First-principles data

[r²SCAN+rVV10] m-ZrO2 (-101) slab in vacuum (P21/c, 8 cation layers), 2 H2O adsorbed on each surface per 35 Å² cell (remark: the same calculation in HSE06 missed its lab check; sensitive to the arrangement of H; the k-mesh can miss a band edge): ionisation potential from the bulk valence band maximum averaged over the two faces = 6.58 eV
[r²SCAN-D4/SMD//B3LYP-D4] H2O + Si(OH)(SiH3)3 reaction yielding Si(OH)2(SiH3)2 + SiH4 in water, undissociated species, c = 1 mol/L, pure H2O as implicit solvent only (remark: checked against only a few measurements): ΔG of reaction (25 °C) = -91.1 kJ mol⁻¹
[r²SCAN on HSE06 geometries] 4H-silicon carbide (P63mc), nitrogen–oxygen defect pair (N_i–O_i), 4H polytype, charge +2, spin 1/2, about Cs symmetry, nucleus: Si with 1 N at 1.68 Å, 1 O at 1.74 Å and 2 C at 1.77 Å, 1.68 Å from the atom with the most spin: net spin within the atom's Voronoi cell = 0.000 electrons
[r2SCAN meta-GGA] CuAu-I ordered In0.5Ga0.5As, titanium on the gallium site, ordered alloy, lowest-energy configuration for each charge state (remark: not checked against measurements): lowest principal elastic dipole moment at charge 0 (positive sign: defect expands the lattice) = 0.2 eV, second-largest principal component of the elastic dipole tensor for charge state 0 (positive if the defect expands the lattice) = 2.7 eV, maximum eigenvalue of the elastic dipole tensor P_ij for q = 0 (positive = expansive) = 2.7 eV
[LAK + Boltzmann transport with a constant mean free path] L21 Cu2TiIn, after r2SCAN structural relaxation (remark: not checked against measurements): orbital MR (B ⊥ I, Bλ = 100 T nm, three-axis average) = 0.17 %, orbital MR (B ⊥ I, Bλ = 1000 T nm, three-axis average) = 9.8 %, orbital magnetoresistance with field parallel to current (average of three axes, B times mean free path = 100 T nm) = 0.26 %, orbital magnetoresistance with field parallel to current (average of three axes, B times mean free path = 1000 T nm) = 14 %
[optB88-vdW//rev-vdW-DF2] surface decomposition of RuH(PF3)2* to Ru(PF3)2* + H* on the Al termination of RuAl(100) (remark: this method puts whole depositions too far uphill): reaction energy for separately adsorbed reactants and products = 0.27 eV
[B2GP-PLYP-D3(BJ)//ωB97X-D3(BJ)] gaseous Fe(C4H6), name: (butadiene)iron (remark: not checked against measurements): vertical ionization energy = 6.93 eV, EA (vertical) = 0.32 eV
[TASK] O vacancy near the interface of orthorhombic Hf0.5Zr0.5O2(100) on amorphous SiO2, 1.8 Å into the orthorhombic Hf0.5Zr0.5O2 layer from interface 2, coordinated by 1 Hf plus 2 Zr (remark: one site in one model; not converged with the cell's size; the same calculation in HSE06 missed its lab check): (+2/+1) charge transition level above the VBM of orthorhombic Hf0.5Zr0.5O2 = 3.45 eV